Task: estimate the PBEsol result for monoclinic MgLa2TiO6(0 1 0) surface in P21/c, no. 14 (film 5.6 angstroms in thickness).
Answer: valence band maximum below the vacuum level 5.25 eV